Calculated properties

[r2SCAN on PBEsol geometries] cubic Rh (space group No. 225), zirconium atoms randomly occupying rhodium lattice sites, 5.8 for every 100 atomic sites of the perfect crystal: approx. Rh share of PDOS(E_F) = 99 %, approx. Zr share of PDOS(E_F) = 1 %